First-principles data

| compound | case | functional | remark | thermodynamic transition level ε(+1/0) relative to the 4H-SiC valence band maximum [eV] |
|---|---|---|---|---|
| interstitial carbon near the 4H-SiC(11-20)/SiO2 interface | 4.6 Å into the amorphous SiO2 from interface 2, bonded to 1 O + 1 Si at charge +2, bonded to 1 O + 2 Si at charge -2 | TASK | one site in one model; a metastable level in HSE06; includes a wider rearrangement of the stack; the same calculation in HSE06 missed its lab check | 0.14 |